Calculated properties

- Sr2LaNbO6 in C2/m: MACE-MPA-0 (machine-learned potential) θD^el 380.3 K
- RbMgTlF4 in I4mm, -2.4% biaxial strain parallel to (001): r2SCAN meta-GGA (remark: without LO-TO splitting) highest optical phonon frequency at Γ 517 cm^-1